r²SCAN+rVV10 predicts that a neutral Ge-on-Ni antisite defect (next to 1 Ge, 4 Ni and 5 Si) in Ni3GeSi2 (P21/m) (24-site supercell, all Δμ = 0 relative to the elemental phases) has a ΔEf of 3.9 eV. SevenNet-0 (machine-learned potential) predicts that a neutral vacancy on the Ba sublattice in Ba2Au3Sn4Ge (P-4m2) (30-site supercell, all Δμ = 0 relative to the elemental phases) has a ΔEf of 2.6 eV. HSE06 hybrid DFT predicts that a neutral vacancy on the Br sublattice (site 2 of 2) in CsNaPb2Br6 (R3) (30-site supercell, all Δμ = 0 relative to the elemental phases) (remark: doubtful: it includes the strain energy of another functional's geometry) has a ΔEf of 2.9 eV. HSE06 hybrid DFT gives CaPtAl(100) surface (Pnma) (slab thickness = 14.2 Å) a computed Eg of 0.0 eV. HSE06 hybrid DFT gives the (001) surface of SiSn (P4322) (7.4 Å film, hydrogen-capped) an ionization potential of 5.6 eV. PBEsol+DMFT gives a neutral Ru vacancy in VRuCoGa (P4mm) (32-atom cell) a maximum dynamically screened moment of a d shell in the paramagnetic state of 0.496 μ_B and a largest instantaneous d-shell magnetic moment of 1.901 μ_B. DD-r²SCANH gives a neutral vacancy on the Se sublattice in Ga2SSe2 (I41md) (30-atom host supercell) a computed maximum bandgap in the neighbourhood of the Fermi energy of 2.724 eV and a computed ε(lowest unoccupied) − ε(highest occupied) of 2.724 eV. r²SCAN+SOC gives Ca-site Hf (3-fold site) in Ca5Au2 (P-1) (1-in-20 replacement) (remark: doubtful: it includes the strain energy of another functional's geometry) a substitution energy E_sub of 1.6 eV. MACE-MPA-0 (machine-learned potential) predicts that Na5CuN2 (I4/mmm) has a Voigt–Reuss–Hill shear modulus of 15.53 GPa, an E_VRH of 39.53 GPa, a highest phonon frequency at q = 0 for the cell used in the calculation of 633.9 cm-1, a Poisson's ratio νH in the Hill approximation of 0.273, an aggregate compressional wave velocity VP of 5.226 km/s and a shear sound speed (polycrystalline) of 2.921 km/s. r2SCAN meta-GGA gives Hf3NbCN2(010) surface (Imm2) (slab thickness = 9.0 Å) a density of electronic states g(E) within roughly 0.2 eV on either side of the Fermi level of 0.518 states/eV per atom. GGA-PBEsol gives Co-site vanadium in C15 TaCo2 (1-in-16 replacement) a substitution energy E_sub of -0.2 eV. HSE12s predicts that TaCrAlC (P-6m2) has a density of electronic states g(E) within roughly 0.2 eV on either side of the Fermi level of 0.267 states/eV per atom, a near-EF spin polarization of 44.48 % and a largest single-site spin moment (m_max) of 2.503 μ_B. GGA-PBEsol gives In2Pd4SnSbBi2 (Cm) a bulk modulus B0 of 93 GPa. r2SCAN meta-GGA predicts that a neutral Al-on-P antisite (site 4 of 6) in AlB2P3 (P3m1) (36-atom cell) (remark: doubtful: the result may have an error that comes from the set-up or the analysis) has a mean outward relaxation of the nearest neighbours around the defect of 0.159 Å. PBEsol+SOC predicts that Te substituting for I (next to 1 Li and 2 Sc) in LiScI4 (C2/m) (1 in 24) has a net spin magnetic moment per cell of 0.940 μ_B, a largest single-site spin moment (m_max) of 0.308 μ_B and a maximum absolute local orbital moment of 0.089 μ_B. rVV10 predicts that a freestanding sheet of ordered Sb2S1.5Te1.5 (P2/m) (thickness 1 layer) has a ΔHf of -0.1 eV per atom. rVV10 predicts that Br substituting for Te in ZrSeTe (P21/m) (12.5% Br) has a density of electronic states g(E) within roughly 0.4 eV on either side of the Fermi level of 0.336 states/eV per atom. r2SCAN meta-GGA gives the (001) surface of Sc5SbTe4 (I4/m) (8.7 Å film) a computed Eg of 0.0 eV. DFT-LDA gives Pd4CuNiIn6 (I4/mmm) a density of electronic states g(E) within roughly 0.4 eV on either side of the Fermi level of 0.323 states/eV per atom. HISS predicts that AgCu2AuSn2(010) surface (Cmcm) (slab thickness = 12.6 Å) (remark: doubtful: it includes the strain energy of another functional's geometry) has a surface formation energy of 0.6 J m-2. r2SCAN meta-GGA predicts that Au-site Cu (next to 6 Al and 4 Au) in Au3Al2 (Pnma) (1-in-24 replacement) has a lattice constant a of 11.97 Å, a b-axis lattice constant of 3.666 Å, a c-axis lattice parameter of 7.993 Å, a mean distance between the dopant and its 10 nearest neighbours of 2.711 Å and a ΔV_atom/V_atom of -0.837 %. GGA-PBEsol predicts that Mg2La3In(110) surface (P4/mmm) (slab thickness = 5.5 Å) has a density of electronic states g(E) within roughly 0.2 eV on either side of the Fermi level of 1.110 states/eV per atom. HISS+SOC gives a freestanding sheet of La2PbI2 (P-3m1) (2 ML) a computed Eg of 0.3 eV. r²SCAN+D3(BJ)-ATM gives CuIn2Se3Cl(010) surface (Cm) (slab thickness = 8.2 Å) an electron affinity χ of 4.5 eV.